Calculated properties

| Formula | Space group | System | Method | Remark | Result |
|---|---|---|---|---|---|
| InAlP2 | P-4m2 | W_In | r²SCAN with HSE06 band edges | such peaks were too low in GaN | emission peak if radiative (hole capture at charge 0) 1.32 eV |
| rock-salt lead selenide | Fm-3m | C_i | r²SCAN+rVV10 with HSE06 band edges | a lower state may be missing; such peaks were too low in GaN; this method missed its lab check on levels | emission peak if radiative (hole capture at charge -1) 0.35 eV |
| GaAlSb2 | P-4m2 | Fe_i, ordered alloy | r²SCAN+rVV10 with HSE06 band edges | a lower state may be missing; such peaks were too low in GaN | emission peak if radiative (hole capture at charge 0) 0.64 eV |
| Al4Sb3As | P-43m | N_i, ordered alloy | r²SCAN+rVV10 with HSE06 band edges | a lower state may be missing; such peaks were too low in GaN | emission peak if radiative (hole capture at charge -3) 0.76 eV |
| InAl3As4 | P-43m | Ni_Al, ordered alloy | r²SCAN with HSE06 band edges | such peaks were too low in GaN; this method missed its lab check on levels | emission peak if radiative (electron capture at charge 0) 1.31 eV |
| Si2CN4 | Aea2 | interstitial Ru | r²SCAN with HSE06 band edges | a lower state may be missing; such peaks were too low in GaN | emission peak if radiative (electron capture at charge +1) 2.33 eV |
| GaAl7N8 | Cm | Sr_Al, ordered compound, not a random alloy, Wyckoff site 2a, 4 × N at d_avg = 1.90 Å | r²SCAN with HSE06 band edges + a polaron self-interaction correction | such peaks were too low in GaN; this method missed its lab check on levels | emission peak if radiative (electron capture at charge 0) 2.80 eV |
| tetragonal lead titanate | P4mm | Rh_Ti | r²SCAN with HSE06 band edges | such peaks were too low in GaN | emission peak if radiative (electron capture at charge 0) 1.43 eV |
| MgZnSe2 | P-4m2 | Ti_i, ordered alloy | r²SCAN+rVV10 with HSE06 band edges | a lower state may be missing; such peaks were too low in GaN | emission peak if radiative (hole capture at charge +1) 1.29 eV |
| Ge4Se3S | P-1 | H_S, ordered alloy | r²SCAN+rVV10 with HSE06 band edges | such peaks were too low in GaN; this method missed its lab check on levels | emission peak if radiative (electron capture at charge 0) 0.50 eV |
| HfZrO4 | P21 | interstitial Pt, an ordered alloy | r²SCAN with HSE06 band edges | a lower state may be missing; such peaks were too low in GaN | emission peak if radiative (electron capture at charge +1) 1.46 eV |
| c-boron nitride | - | Br_N | r²SCAN with HSE06 band edges | an unsure finite-size correction; such peaks were too low in GaN | emission peak if radiative (hole capture at charge +1) 3.32 eV |
| Al8SbAs7 | F-43m | Ni_Al, ordered alloy, 16e site, 3 As + 1 Sb neighbours at a mean 2.49 Å | r²SCAN with HSE06 band edges | such peaks were too low in GaN; this method missed its lab check on levels | emission peak if radiative (electron capture at charge 0) 0.75 eV |
| rutile germanium dioxide | P42/mnm | vanadium incorporated on the germanium sublattice | r²SCAN with HSE06 band edges | such peaks were too low in GaN; this method missed its lab check on levels | emission peak if radiative (electron capture at charge +1) 1.70 eV |
| stibnite Sb2S3 | Pnma | W on Sb's site, on the 4c site with 5 S neighbours at a mean 2.70 Å | r²SCAN+rVV10 with HSE06 band edges | a charge may not be stable; such peaks were too low in GaN | emission peak if radiative (hole capture at charge +1) 0.72 eV |
| 1T-hafnium disulfide | P-3m1 | Pb_Hf | r²SCAN+rVV10 with HSE06 band edges | a charge may not be stable; such peaks were too low in GaN | emission peak if radiative (electron capture at charge -1) 0.65 eV |
| MgZn7Se8 | F-43m | Pb_Zn, ordered alloy, Wyckoff position 4b, coordinated by 4 Se at an average distance of 2.47 Å | r²SCAN with HSE06 band edges | such peaks were too low in GaN | emission peak if radiative (electron capture at charge +1) 1.25 eV |
| beta-silicon nitride | - | Ce_Si | DD-RSH-CAM | not checked against measurements | emission peak if radiative (hole capture at charge -1) 1.73 eV; emission width at 300 K (hole capture at charge -1) 0.92 eV |
| Aurivillius-phase strontium bismuth tantalate | Cmc21 | Au_i | r²SCAN with HSE06 band edges | a lower state may be missing; such peaks were too low in GaN | emission peak if radiative (hole capture at charge +2) 0.78 eV |